crystal; symmetry; theory; mixing enthalpy (reference states: V and Zr, both in space group Im-3m) [meV atom⁻¹]
ZrV; Pm-3m; MACE-MPA-0 (machine-learned potential); 153.5